Computed values

DFT (r2SCAN) run on Ge vacancy defect near the (001) Ge/GeO₂ interface, 7.9 Å into the Ge from interface 1, at a site bonded to 4 Ge (remark: one site in one model; one charge is only metastable; a nearby site is lower; a lower state of another sort isn't counted; not converged with the cell's size; the same calculation in HSE06 missed its lab check) finished: transition level above valence band of Ge (-3/-4) = 0.75 eV